DFT results

Compound, Symmetry, Case, Functional, Result
"R-3c Cr2O3(01-12) on Fd-3m Si(110), fit 2", -, -, r²SCAN+rVV10, ideal work of separation 1.94 J/m^2; minimum atom–atom distance between film and substrate 1.74 Å; interfacial dipole energy -1.09 eV
Hf5Ge3, P63/mcm, (0001) surface, r²SCAN, surface energy per unit area 1.89 J/m^2